Calculated properties

Within DFT (r2SCAN), La4Cu3ReO12 [P63/mmc] (remark: the magnetic order is undecided) is found to have a net spin moment of 0.11 μB/atom.
Within DFT (r2SCAN), RbZnSb2 [I4/mmm] is found to have a net spin moment of 0.00 μB/atom.
CoBr2 [Pnnm] was studied in r2SCAN+U+rVV10, where its net spin moment equals 0.00 μB/atom.
ZnAl2S4 [P3m1] was studied in DFT (r2SCAN), where its net spin moment equals 0.00 μB/atom.
GdMg3Ir5B [P2/m] was studied in DFT (r2SCAN), where its net spin moment equals 0.00 μB/atom.
Within r2SCAN+rVV10, Rb4Mn3Cl4F8 [I4/mmm] (remark: the magnetic order is undecided) is found to have a net spin moment of 0.16 μB/atom.
Within DFT-PBE, Zr5CuAs3 [P63/mcm] is found to have a net spin moment of 0.00 μB/atom.
MnMoN2 [P63/mmc] was studied in DFT (r2SCAN), where its net spin moment equals 0.00 μB/atom.
Within r2SCAN+rVV10, LaZrSb [P4/nmm] (remark: the magnetic order is undecided) is found to have a net spin moment of 0.22 μB/atom.
Li2BeH4 [Pnma] was studied in DFT (r2SCAN), where its net spin moment equals 0.00 μB/atom.
La2YbO4I [P4/mmm] was studied in DFT (r2SCAN), where its net spin moment equals 0.00 μB/atom.
Within hybrid DFT (HSE06), NaLi3Cu2N2 [Pmm2] is found to have a net spin moment of 0.00 μB/atom.
Within r2SCAN+rVV10, Cs3Ni2O5 [Cm] (remark: the magnetic order is undecided) is found to have a net spin moment of 0.10 μB/atom.
Within DFT-PBE, Ca3Pt7B2 [R-3m] is found to have a net spin moment of 0.00 μB/atom.
La3NdFe4O12 [Pm] was studied in r2SCAN+U (remark: 4f moments left out), where its net spin moment equals 0.00 μB/atom.
K2Ag3Mn3Te6 [Imm2] was studied in r2SCAN+rVV10 (remark: the magnetic order is undecided), where its net spin moment equals 0.31 μB/atom.
Within DFT-PBE, Sc2Ta3C5 [C2/m] is found to have a net spin moment of 0.00 μB/atom.
LiMn2Ge [Cmcm] was studied in DFT-PBE, where its net spin moment equals 0.00 μB/atom.
Within DFT (r2SCAN), Hf3NiCu2Ga3 [P-62m] is found to have a net spin moment of 0.00 μB/atom.
Within r2SCANh, Sr2HfTiO6 [C2/m] is found to have a net spin moment of 0.00 μB/atom.
matlockite-type BaHCl was studied in hybrid DFT (HSE06), where its net spin moment equals 0.00 μB/atom.
Mg(IO3)2 [P3] was studied in HSE06+D3, where its net spin moment equals 0.00 μB/atom.
Within DFT-PBE, Li5BrCl4 [Cmcm] is found to have a net spin moment of 0.00 μB/atom.
HoN [Fm-3m] was studied in DFT-PBE (remark: 4f moments left out), where its net spin moment equals 0.00 μB/atom. Experimentally, it has a saturation moment per atom of 4.6 μB (0 K).
Lu(OH)3 [P63/m] was studied in DFT (r2SCAN), where its net spin moment equals 0.00 μB/atom.
Tl2VBr4F2 [I4/mmm] was studied in r2SCAN+rVV10, where its net spin moment equals 0.00 μB/atom.
CaMnN2 [R-3m] was studied in DFT-PBE, where its net spin moment equals 0.00 μB/atom.
Cs2ZrF6 [P-3m1] was studied in r2SCANh, where its net spin moment equals 0.00 μB/atom.
Within r2SCAN+rVV10, Li2BaSnSe4 [I-42m] is found to have a net spin moment of 0.00 μB/atom.
Na2IrAs [Cmcm] was studied in DFT (r2SCAN), where its net spin moment equals 0.00 μB/atom.
Ac5Pt3 [P63/mcm] was studied in r2SCAN+rVV10, where its net spin moment equals 0.00 μB/atom.
MnCl2 [Pn-3m] was studied in r2SCAN+U, where its net spin moment equals 0.00 μB/atom.